Simulation summary

formula	system	method	remark	In segregation energy from the middle of the slab, negative values favourable [eV per In]
Pca2_1 ZrO2 (001) slab in vacuum (6 cation layers)	polar axis [001], 1×2 slab with 2 OH⁻ added to the positively poled face and 2 H⁺ to the negatively poled face, 2 Zr replaced by In and 1 O removed per 53 Å² cell, In in the outermost cation layer of the negatively poled face	r²SCAN+rVV10	this method missed its lab check; includes a rearrangement of a face with the dopants in the middle	-0.394